Simulation summary

Q: What does rev-vdW-DF2 give for a V_Se+V_Se pair on adjacent sites of one surface sublayer in unsupported monolayer 1T-SnSe₂ (remark: depends on the cell's size; a carrier spreads over the cell; not checked against measurements)?
A: The association energy for neutral pair from neutral constituents (isolated defects minus complex) is 0.50 eV.

Task: estimate the a mean-field microkinetic model on rev-vdW-DF2 (worse than guessing on published processes) result for thermal ALD of RhAl on Al/Rh-terminated RhAl(110) from RhCl3, then Al(CH3)2Cl, then H2 (doses: 10 Pa for 2 s then 100 Pa for 10 s then 100 Pa for 10 s, with 5 s purges) (remark: this model missed its lab check; growth from the precursor alone may be false; saturation is unsure, as dense layers rebuild the surface; the film may be impure; near this end, growth may be false, as a reactant would probably just condense; near this end, the cycles swing, perhaps falsely, and their mean is taken).
Answer: atomic layer deposition window, upper temperature (scanned 50–400 °C) 200 °C

Q: What does PBEsol on rescaled r²SCAN geometries (VASP) give for W_Ru at the ISF on the (111) plane in cubic Ru (space group #225) (relative to the bulk site) (remark: not checked against measurements)?
A: The segregation energy in a hexagonally stacked layer 1.1 Å from the fault centre is 0.046 eV, the segregation energy in a cubic-stacked layer 3.2 Å from the fault centre is 0.022 eV and the segregation energy in a cubic-stacked layer 5.4 Å from the fault centre is -0.012 eV.

Task: estimate the r²SCAN result for a Zn atom (bonded to 4 O; to 3 O without the defect; 3.87 Å from the defect) at an O vacancy holding one H (charge -1; as H on metal; the missing O was bonded to 1 In, 1 Ga and 2 Zn; nearest metals Zn at 1.6 Å, In at 1.6 Å, Zn at 2.1 Å, Zn at 2.4 Å and Ga at 2.9 Å) in amorphous oxide with a metal composition of In:Ga:Zn = 1:1:4 (remark: not checked against measurements; a learned potential made the glass; it may ionize in a larger cell; metals trap two of the electrons, and in HSE06 such forms are almost never as stable as charge +1; without the cell's charged background, about 0.2 eV higher per unit of positive charge; with the core hole its sign may differ).
Answer: Zn 1s BE shift (initial state only) vs. mean Zn BE of the defect-free film 0.31 eV and initial-state Zn 1s core-level binding energy shift relative to the same atom in the defect-free structure -0.39 eV

Q: What does r²SCAN-D4//ωB97X-D3(BJ) give for the gas-phase dissociative ionization e⁻ + SnMe3Ph → SnMe2Ph⁺ + CH3 + 2 e⁻ (remark: not checked against measurements)?
A: The 0 K thermochemical threshold energy is 8.82 eV.

Task: estimate the LAK on r²SCAN geometries result for a Ga atom (bonded to 4 O; 3.01 Å from the defect) at an O vacancy holding two H (charge +2; as one H on metal and a hydroxyl; the missing O was bonded to 3 In and 1 Zn; nearest metals Zn at 1.7 Å, In at 2.2 Å, In at 2.3 Å, In at 2.5 Å and Zn at 3.0 Å) in InGaZnO₄ (amorphous) (remark: such values missed their lab check; a learned potential made the glass).
Answer: ⁷¹Ga quadrupolar coupling constant C_Q 8.7 MHz

Task: estimate the r²SCAN result for rhenium on the silicon site (ReSi) in beta-Si₃N₄ (N↑ − N↓ equivalent to 1 μB at q = -4 and 2 μB at q = -5, higher-lying local minimum at q = -5) (remark: one charge is never the lowest (negative U); an unsure charge correction; one charge would lose its carrier to a band; such energies were too low in their lab check).
Answer: vertical photoionization energy for electron emission from charge state -5 0.71 eV and Eem for hole capture at q = -5 (vertical, if radiative) 4.28 eV

Task: estimate the r²SCAN+rVV10 with HSE06 band edges + a hydrogenic model with r²SCAN's band mass result for Zn on In's site in zinc-blende InP (space group F-43m) (remark: this method missed its lab check).
Answer: (0/-) level relative to the valence band maximum 0.04 eV and (0/-) level's depth below the conduction band minimum 1.37 eV
Measurements on InP (F-43m) find a defect level above the valence band of 43 meV (for Zn, shallow acceptor binding energy) and a defect level above the valence band of 46.6 meV (for Zn, acceptor).

Q: What does r²SCAN give for an O atom (bonded to 1 In, 2 Ga and 1 Zn; 3.45 Å from the defect) at an O vacancy holding one H (charge -1; as H on metal; the missing O was bonded to 1 Ga and 3 Zn; nearest metals Zn at 1.7 Å, Zn at 1.8 Å, Zn at 2.3 Å, Ga at 2.8 Å and In at 3.5 Å) in amorphous oxide with a metal composition of In:Ga:Zn = 1:2:1 (remark: not checked against measurements; a learned potential made the glass; metals trap two of the electrons, and in HSE06 such forms are almost never as stable as charge +1; without the cell's charged background, about 0.2 eV higher per unit of positive charge; with the core hole its sign may differ)?
A: The O 1s BE shift (initial state only) vs. mean O BE of the defect-free film is -0.17 eV and the initial-state O 1s core-level binding energy shift relative to the same atom in the defect-free structure is -0.29 eV.

Task: estimate the r²SCAN+rVV10 result for a shorted capacitor of polar (Pca21) Hf0.5Zr0.5O2 (001) between Si-ended WSi2(001) electrodes (8 cation planes thick, ordered alloy, tetragonal WSi2 strained to fit the film, abrupt single-domain model, polarization counted from cubic fluorite, planes counted from the interface that the polarization points away from) (remark: not checked against measurements).
Answer: out-of-plane polar displacement of cations relative to anions in cation layer 2 0.31 angstrom, out-of-plane polar displacement of cations relative to anions in cation layer 3 0.33 angstrom, out-of-plane polar displacement of cations relative to anions in cation layer 4 0.33 angstrom, out-of-plane polar displacement of cations relative to anions in cation layer 5 0.33 angstrom, out-of-plane polar displacement of cations relative to anions in cation layer 6 0.34 angstrom and out-of-plane polar displacement of cations relative to anions in cation layer 7 0.35 angstrom

Q: What does r²SCAN-D4//ωB97X-D3(BJ) give for the gas-phase dissociative ionization e⁻ + YCl3(NHMe2) → YCl2(NHMe2) + Cl⁺ + 2 e⁻ (remark: not checked against measurements)?
A: The 0 K thermochemical threshold energy is 18.72 eV.

Q: What does PBE0-D3(BJ)//ωB97X-D3(BJ) give for gaseous GaCl2(NEt2) (name: dichloro(diethylamido)gallium) (remark: not checked against measurements)?
A: The adiabatic IE is 7.93 eV, the EA (adiabatic) is 1.19 eV and the anion vertical detachment energy is 2.29 eV.